[PBE-D3] HF with added CF₃CO₂H (2000 Pa, 250 °C) (remark: the pressure is the additive's, beside 1,000 Pa of HF): helper's saddle energy on nitride = -0.64 eV, helper's share of the nitride's rate = 0.74, helper's saddle energy on oxide = 0.03 eV, log10 of the nitride's etch rate in nm/min = 0.03, log10 of the selectivity for nitride = 3.50